{"formula": "hexagonal La2O3", "sg": "P-3m1", "case": "Hf on La's site next to interstitial H, in its lowest form at each charge", "xc": "DD-r2SCAN", "remark": "not checked against measurements", "lowest eigenvalue of the elastic dipole tensor in charge state 0 (positive for lattice expansion) [eV]": -5.3, "median of the three elastic dipole tensor eigenvalues for the defect with charge 0 (positive when the crystal tends to expand) [eV]": -2.8, "largest eigenvalue of the defect force-dipole tensor at charge 0 (positive when the defect expands the lattice) [eV]": 2.6}